Simulation summary

formula, space group, case, method, result
epsilon-indium monoselenide, -, under biaxial strain of -2.4% in the (0001) plane, PBE+D3(BJ), strain energy 8.401 meV atom⁻¹; half-trace of the in-plane stress tensor (compression negative) -1.983 GPa
SnSSe, P2/m, +1% uniaxial strain along [001], SevenNet-l3i5+D3(BJ) (machine-learned potential), "strain energy 0.584 meV atom⁻¹; σ (uniaxial, tension positive) 0.759 GPa"